Computed values

Q: What does DFT (r2SCAN) give for ζ-Ta₄C₃?
A: The theoretical energy band gap is 0.00 eV.

Q: What does DFT (r2SCAN) give for the Li-Nb-Fe-Sn compound LiNbFeSn (space group F4̄3m, No. 216)?
A: The average volume per atom is 14.3 Å³ per atom.